DFT (r2SCAN) gives stishovite (SiO2) (remark: doubtful: it includes the strain energy of another functional's geometry) an E − E_anatase of -72.71 meV/atom.
Buckingham (force field) gives rutile TiO2 an E − E_anatase of -101.1 meV/atom.